Simulation summary

- monoclinic Sc2Au6In (C2/m, #12), (100) surface plane, film 8.7 angstroms in thickness: DFT (PBEsol) WF 3.94 eV
- Ti8ZnSb2 (C2/m), (100) surface, 13.5 Å film: r2SCAN+rVV10 WF 4.21 eV
- tetragonal WAl (P4/nmm, #129), (101) surface plane, film 11.3 angstroms in thickness: HSE06 hybrid DFT WF 3.90 eV
- rhombohedral TiMo4 (R-3m, #166), (0001) surface plane, film 9.1 angstroms in thickness: DFT (PBEsol) WF 4.01 eV
- hexagonal MoNiCu (P-6m2, #187), (11-20) surface plane, film 4.1 angstroms in thickness: HSE06 hybrid DFT WF 4.86 eV
- monoclinic Hf3PTe3 (P21/m, #11), (010) surface plane, film 3.8 angstroms in thickness: r2SCAN meta-GGA WF 4.25 eV
- Pt4Cu3Al (C2/m), (100) surface, 7.9 Å film: DFT (PBEsol) WF 5.14 eV
- hexagonal Zr3PtNi2Zn3 (P-62m, #189), (10-10) surface plane, film 18.0 angstroms in thickness: HISS WF 3.81 eV
- orthorhombic Ta3Al (Cmcm, #63), (001) surface plane, film 7.0 angstroms in thickness: DFT (PBEsol) WF 4.84 eV
- Nb2Mo (I4/mmm), (001) surface, 19.4 Å film: r2SCAN meta-GGA WF 3.79 eV
- tetragonal W8Ru (I4/mmm, #139), (100) surface plane, film 9.4 angstroms in thickness: HSE06 hybrid DFT WF 4.16 eV
- orthorhombic BaHg2 (Imma, #74), (110) surface plane, film 4.3 angstroms in thickness: BEEF-vdW WF 2.93 eV